Simulation summary

Q: What does HSE06 on r2SCAN geometries give for an O atom (bonded to 1 In and 2 Zn; to 2 In and 2 Zn without the defect; 3.61 Å from the defect) at an O vacancy holding two H (charge 0; as two H on metals; the missing O was bonded to 2 In and 1 Ga; nearest metals Ga at 1.7 Å, In at 2.0 Å, In at 2.4 Å, Ga at 3.3 Å and Zn at 3.8 Å) in a-InGaZnO4 at a low density of 4.75 g/cm³ (remark: such values missed their lab check; a learned potential made the glass)?
A: The C_Q(¹⁷O) is 4.83 MHz.

Q: What does LAK on r2SCAN geometries give for an O atom (bonded to 3 In and 1 Zn at 1.99 to 2.27 Å) in amorphous In-Zn-O with In:Zn = 1:1 (defect-free, quenched sample 2) (remark: such values missed their lab check; a learned potential made the glass)?
A: The C_Q(¹⁷O) is -0.93 MHz.